DFT results

formula, space group, case, functional, remark, energy relative to the C2/m ordering with 67% unlike pairs [meV per atom]
Bi₂Ag₂CuFr₃, P1̄, "P1̄ ordered phase, 67% dissimilar pairs", HSE12, doubtful: it includes the strain energy of another functional's geometry, -1.212